Simulation summary

Q: What does DFT (r2SCAN) give for cubic CuMoNbTi in F-43m, #216 ((001) biaxial strain, ε$_{∥}$ = +1%, ε$_{⊥}$ = 0) (remark: without LO-TO splitting)?
A: The highest optical phonon frequency at Γ is 230 cm-1.

Task: estimate the hybrid DFT (HSE06) result for rhombohedral F$_{6}$ReSr in R-3, #148 (remark: without LO-TO splitting).
Answer: highest optical phonon frequency at Γ 660 cm-1

Task: estimate the DFT (r2SCAN) result for orthorhombic Al$_{3}$PtTiW in Amm2, #38 (ε_[010] = -1%, uniaxial) (remark: without LO-TO splitting).
Answer: highest optical phonon frequency at Γ 381 cm-1

Task: estimate the PET-OMat-S (machine-learned potential) result for tetragonal CoLaNiP$_{2}$ in I-4m2, #119 (-1% (001) biaxial strain) (remark: without LO-TO splitting).
Answer: highest optical phonon frequency at Γ 339 cm-1

Task: estimate the rVV10 result for tetragonal AgLiO$_{4}$Sr$_{2}$ in P4/mmm, #123 (remark: without LO-TO splitting).
Answer: highest optical phonon frequency at Γ 544 cm-1

Q: What does DFT (r2SCAN) give for CsCdBi in P4/nmm (+1.8% shear strain between [100] and [001]) (remark: without LO-TO splitting)?
A: The highest optical phonon frequency at Γ is 121 cm-1.

Task: estimate the DFT (r2SCAN) result for orthorhombic AgCd$_{2}$GaTe$_{4}$ in Pmn2$_{1}$, #31 (remark: without LO-TO splitting).
Answer: highest optical phonon frequency at Γ 202 cm-1

Task: estimate the rVV10 result for chloromagnesite (magnesium chloride) (remark: without LO-TO splitting).
Answer: highest optical phonon frequency at Γ 334 cm-1

Task: estimate the PET-MAD-S 1.6 (machine-learned potential) result for rhombohedral Mg$_{3}$Zr$_{2}$ in R-3m, #166 (+2% (0001) biaxial strain) (remark: without LO-TO splitting).
Answer: highest optical phonon frequency at Γ 243 cm-1

Q: What does DFT (r2SCAN) give for rhombohedral BiInTe$_{2}$ in R-3m, #166 (remark: without LO-TO splitting)?
A: The highest optical phonon frequency at Γ is 104 cm-1.

Task: estimate the DFT (r2SCAN) result for ZrRhBi in F-43m (remark: without LO-TO splitting).
Answer: highest optical phonon frequency at Γ 192 cm-1

Q: What does EAM (force field) give for tetragonal Ag$_{2}$Ti in P4/nmm, #129 (remark: without LO-TO splitting)?
A: The highest optical phonon frequency at Γ is 257 cm-1.

Q: What does DFT (PBEsol) give for rhombohedral CuIrSrZn in R3m, #160 (ε_[1-100] = -1.5%, uniaxial) (remark: without LO-TO splitting)?
A: The highest optical phonon frequency at Γ is 257 cm-1.

Q: What does DFT (PBEsol) give for LaCu2BiO2Se2 in P4mm (remark: without LO-TO splitting)?
A: The highest optical phonon frequency at Γ is 422 cm-1.

Task: estimate the CHGNet 0.3.0 (machine-learned potential) result for orthorhombic Pd$_{2}$Re in Cmcm, #63 (remark: without LO-TO splitting).
Answer: highest optical phonon frequency at Γ 198 cm-1

Q: What does DFT (r2SCAN) give for CdGeP2 in P-4m2 (remark: without LO-TO splitting)?
A: The highest optical phonon frequency at Γ is 368 cm-1.

Task: estimate the PET-OMat-S (machine-learned potential) result for cubic CrMn$_{2}$Ni in Fm-3m, #225 (+3.6% (001) biaxial strain) (remark: without LO-TO splitting).
Answer: highest optical phonon frequency at Γ 247 cm-1

Q: What does DFT (r2SCAN) give for tetragonal AgCdNaS$_{4}$Si in I-4, #82 (remark: without LO-TO splitting)?
A: The highest optical phonon frequency at Γ is 517 cm-1.

Q: What does DFT (PBEsol) give for monoclinic ordered CsNa$_{1.5}$Li$_{0.5}$As$_{0.5}$P$_{0.5}$ in Pm, #6 (remark: without LO-TO splitting)?
A: The highest optical phonon frequency at Γ is 294 cm-1.

Q: What does PET-OMat-S (machine-learned potential) give for orthorhombic B$_{4}$Mo$_{3}$ in Immm, #71 (with the lattice vectors of Ta$_{3}$B$_{4}$) (remark: without LO-TO splitting)?
A: The highest optical phonon frequency at Γ is 668 cm-1.

Task: estimate the DFT (PBEsol) result for rhombohedral ordered Al$_{0.2}$Ga$_{0.8}$As in R3m, #160 (remark: without LO-TO splitting).
Answer: highest optical phonon frequency at Γ 368 cm-1

Q: What does hybrid DFT (HSE06) give for LuIr4Au in F-43m (on the lattice of LuNi4Au) (remark: without LO-TO splitting)?
A: The highest optical phonon frequency at Γ is 397 cm-1.

Q: What does PET-OMAD-S (machine-learned potential) give for tetragonal CaIr$_{2}$Zr$_{2}$ in I4/mmm, #139 (-1.5% (001) biaxial strain) (remark: without LO-TO splitting)?
A: The highest optical phonon frequency at Γ is 246 cm-1.

Q: What does PET-OMAD-S (machine-learned potential) give for trigonal ordered Hg$_{0.5}$Cd$_{0.5}$Se in P3m1, #156 (with the lattice vectors of HgZnSe$_{2}$) (remark: without LO-TO splitting)?
A: The highest optical phonon frequency at Γ is 224 cm-1.

Task: estimate the DFT (PBEsol) result for rhombohedral V$_{2}$W$_{3}$Zr$_{2}$ in R-3m, #166 (remark: without LO-TO splitting).
Answer: highest optical phonon frequency at Γ 248 cm-1

Q: What does HSE06+D3 give for trigonal BiCl$_{6}$In in P312, #149 (remark: without LO-TO splitting)?
A: The highest optical phonon frequency at Γ is 266 cm-1.

Task: estimate the rVV10 result for triclinic Al$_{2}$I$_{2}$SSe in P-1, #2 (remark: doubtful: it relaxed to a cell whose proportions differ from the given one's by over 8%; without LO-TO splitting).
Answer: highest optical phonon frequency at Γ 427 cm-1

Task: estimate the DFT (PBEsol) result for Y3Co2Ga in P4/mmm (-1.5% biaxial strain in the (001) plane) (remark: without LO-TO splitting).
Answer: highest optical phonon frequency at Γ 200 cm-1

Task: estimate the DFT (r2SCAN) result for rhombohedral MoO$_{6}$Zn$_{3}$ in R3, #146 (-1% (0001) biaxial strain) (remark: without LO-TO splitting).
Answer: highest optical phonon frequency at Γ 802 cm-1

Task: estimate the DFT (LDA) result for rhombohedral BiInO$_{2}$ in R-3m, #166 (remark: without LO-TO splitting).
Answer: highest optical phonon frequency at Γ 522 cm-1

Task: estimate the DFT (r2SCAN) result for tetragonal CoGa$_{4}$Ge$_{4}$Ni$_{3}$ in I-42m, #121 (ε_[110] = -3.6%, uniaxial) (remark: without LO-TO splitting).
Answer: highest optical phonon frequency at Γ 273 cm-1

Task: estimate the DFT (PBEsol) result for monoclinic ordered In$_{0.75}$Ga$_{0.25}$P$_{0.75}$As$_{0.25}$ in Cm, #8 (-1.2% (001) biaxial strain) (remark: without LO-TO splitting).
Answer: highest optical phonon frequency at Γ 356 cm-1